{"compound": "Dy2CuGa", "space_group": "P4/mmm", "system": "[001] axis strained uniaxially by -2.25%", "method": "DFT-PBEsol", "remark": "not the ground state", "avg. transverse strain εT [%]": 0.837}
{"compound": "Te2Se", "space_group": "P6_3mc", "system": "[0001] axis strained uniaxially by +3%", "method": "HSE06+D3", "avg. transverse strain εT [%]": -0.255}
{"compound": "ordered Hf0.75Zr0.25S2", "space_group": "R-3m", "system": "[1-100] axis strained uniaxially by +3.6%", "method": "HSE06+D3", "avg. transverse strain εT [%]": -0.689}
{"compound": "Ti3Co3GeSi2", "space_group": "P-6", "system": "[0001] axis strained uniaxially by +3%", "method": "DFT (r2SCAN)", "avg. transverse strain εT [%]": -0.894}